Crystal	Symmetry	Method	Remark	E_form [eV/atom]	expt.
hexagonal EuFe2Ga9	P6/mmm	PBE+U	-	-0.26	-
monoclinic ordered NiSi0.25Ge0.75	Pm	PET-OMat-S (machine-learned potential)	-	-0.33	-
tetragonal Ce2GaSb4As	I4mm	PET-OMat-S (machine-learned potential)	-	-0.57	-
rhombohedral CuPSe2	R3m	SevenNet-0 (machine-learned potential)	-	0.03	-
rhombohedral Bi2RuFeO6	R3	DFT (PBE)	not the ground state	-1.03	-
monoclinic LuYNi4Si4	C2/m	DFT (PBE)	doubtful: it includes the strain energy of another functional's geometry	-0.83	-
rhombohedral Zn4Sn2SiGeO12	R3	DFT (PBE)	-	-1.60	-
orthorhombic Li3PSeS3	Ama2	DFT (PBE)	-	-0.89	-
ZrPb4Ge5	I-4	DFT (LDA)	doubtful: it includes the strain energy of another functional's geometry	0.34	-
trigonal Hf2GeSiO8	P3m1	DFT (PBE)	doubtful: it includes the strain energy of another functional's geometry	-2.63	-
tetragonal HfZr2TiO8	I-4	DFT (r2SCAN)	doubtful: it includes the strain energy of another functional's geometry	-3.69	-
tetragonal MgSnO3 (magnesium metastannate)	I4/mcm	SCAN	doubtful: it includes the strain energy of another functional's geometry	-1.97	-
monoclinic LuGa2AlO6	Cm	DFT (PBE)	-	-2.52	-
hexagonal SiC (silicon carbide)	P63/mmc	revPBE	doubtful: it includes the strain energy of another functional's geometry	0.53	SiC (phase not stated): formation enthalpy -65.3 kJ/mol (298 K, marked uncertain)
orthorhombic CsCu2F3	Cmcm	DFT (PBEsol)	-	-1.47	-
tetragonal CuAsO2	P4mm	DFT (PBE)	doubtful: it relaxed to a cell whose proportions differ from the given one's by over 8%	-0.46	-
tetragonal CdCuO2	P-4m2	DFT (PBEsol)	-	-0.78	-
monoclinic Mg18FeCo4Ni3	Cm	DFT (PBE)	-	0.08	-
orthorhombic NaNi5F12	Cmmm	PBE+U	-	-2.31	-
trigonal Ga2NP	P3m1	DFT (PBE)	-	-0.18	-
monoclinic LaScTa2O8	Cm	DFT (r2SCAN)	-	-3.41	-
HfSn3S2Se6	P3m1	SevenNet-l3i5+D3(BJ) (machine-learned potential)	-	-0.67	-
rhombohedral Sc2SrSnO6	R3	MACE-MPA-0 (machine-learned potential)	-	-2.97	-
HfNbSiO6	Imm2	MACE-MPA-0 (machine-learned potential)	-	-2.60	-
PbGe2SnTe5	P3m1	SCAN	doubtful: it includes the strain energy of another functional's geometry	-0.12	-
rhombohedral ordered In0.5Ga0.5Se	R3m	PET-OMat-S+D3(BJ) (machine-learned potential)	-	-0.50	-
hexagonal Nb4Mn5Ni3	P-6m2	DFT (PBE)	-	-0.16	-
trigonal Ga3AlNSb3	P3m1	SevenNet-l3i5 (machine-learned potential)	-	0.08	-
CoNiAl	Cm	DFT (LDA)	doubtful: it includes the strain energy of another functional's geometry	-0.33	-
monoclinic ordered Sn0.25Si0.75O2	C2	DFT (LDA)	-	-2.61	-
tetragonal ordered InSb0.5P0.5	P-4m2	PET-OMAD-S (machine-learned potential)	-	-0.10	-
monoclinic HfSiO4 (hafnium silicate)	P2	DFT (PBEsol)	doubtful	-3.10	HfSiO4 (hafnon (zircon structure), I41/amd): formation enthalpy -2050.6 kJ/mol, or -3.5422 eV/atom (298 K, drop solution calorimetry)